Calculations on a (11-20)-oriented surface of Al3CuY2 (#156) (4.4 Å film) with BEEF-vdW yield a computed band gap of 0.00 eV.
With DFT (PBEsol), we obtain for the (100) surface of RuIr2Co (I4/mmm) (5.6 Å film) (remark: doubtful) a near-Fermi-level density of states (DOS, window half-width ≈ 0.2 eV) of 1.566 states/eV per atom.
With r²SCAN+D3(BJ)-ATM, we obtain for the (010) surface of Ca2LaTaO6 (C2/m) (11.7 Å film) a surface energy γ of 1.13 J m⁻².
With r²SCAN+D3(BJ), we obtain for a 2D sheet of TaVCSe2 (#156) (2 layers) a computed band gap of 0.00 eV.
With hybrid DFT (HSE06), we obtain for the (100) surface of Ti5IrGa2 (I4/mmm) (9.0 Å film) (remark: doubtful: it includes the strain energy of another functional's geometry) a surface energy γ of 1.93 J m⁻².
Calculations on Ba5SrSO5 (Cm) with DFT (r2SCAN) yield a conduction-band effective mass of 0.55 m₀.
Calculations on SnGeTe3 (#46) with DFT-LDA yield a near-Fermi-level density of states (DOS, window half-width ≈ 0.4 eV) of 0.368 states/eV per atom.
Calculations on a Si_As center in a sheet of InAsS3 (1 in 4) with DFT (PBEsol) yield a substitution energy of -0.37 eV.
Calculations on a Cd_In center in NiInF6 (#148) (1 in 4) with vdW-DF2 (remark: doubtful) yield a computed maximum gap around the Fermi energy of 0.364 eV.
Calculations on a (10-10)-oriented surface of CuK4RbSb2 (#166) (8.5 Å film) with DFT (PBEsol) yield a surface energy γ of 0.36 J m⁻².
Calculations on NaSr3Sb2H (Immm) with DFT-LDA yield a conduction-band effective mass of 0.68 m₀.
Calculations on Mn2PtAg (F222) with DFT (r2SCAN) yield a net spin moment of 2.18 μB per atom.